Simulation summary

12.5 O per nm² adsorbed on Ge(100)-(2×1) with both atoms of every dimer singly capped by H, simulation cell with a 1.28 nm² cross-section parallel to the surface by RPBE//r2SCAN+rVV10 (remark: a rebuilt layer, which a real surface needn't reach; r2SCAN+rVV10 missed its lab check on level shifts) -> vacuum potential energy step change from the unmodified surface, relative to the deep-slab potential 1.52 eV
reaction Ru(CH2CHCHCH2)(PhEt)* → Ru(cyclo[C(CH2CH2)CHCHCHCHCH])(CH2CHCHCH2)* + H* on Ru(10-15) precovered with 11.8 H per nm², 1.69 nm² cell, PhEt: ethylbenzene by harmonic transition-state theory on RPBE//rev-vdW-DF2 (remark: may be too fast, as any rise to the separated fragments isn't counted) -> log10(s_r) at 300 °C, with s_r the reactive sticking coefficient without blocking by the layer -19.1
CaF2 (Fm-3m), Nb on Ca's site by r2SCAN meta-GGA -> minimum Nb–F interatomic distance in charge state 0 2.32 Å, distance of the Nb atom from the lattice site, charge 0 0.00 Å, minimum Nb–F interatomic distance in charge state -1 2.42 Å, distance of the Nb atom from the lattice site, charge -1 0.09 Å
4H-SiC, Ge–Ti complex (Ge_Si–Ti_Si), hk configuration on Si sites, total magnetic moment 0 μ_B for q = 0 and 1 μ_B for q = -1 by HISS (remark: the pair isn't bound at some charges; such values missed their lab check) -> E_em for electron capture at q = 0 (vertical, if radiative) 0.17 eV, vertical defect-to-conduction-band transition energy, initial charge -1 1.07 eV, vertical luminescence energy for valence-band hole capture, initial defect charge -1 2.61 eV, E_abs for hole photoemission to the valence band from q = 0 (vertical) 3.51 eV